Computed values

DD-PBE0 on HSE06 geometries run on IGZO (InGaZnO4) [P2/m, no. 10], antisite Zn on the In sublattice (Zn_{In}), Ga and Zn ordered in rows, charge +1, spin 1, on the In site with 6 O at a mean 2.19 Å, about Cs symmetry, nucleus: Zn with 4 O at 1.95 to 2.06 Å, 2.06 Å from the atom with the most spin, mean of 2 alike finished: ⁶⁷Zn quadrupolar coupling constant CQ = 19.4 MHz, N↑ − N↓ in the atom's Voronoi cell = 0.028 electrons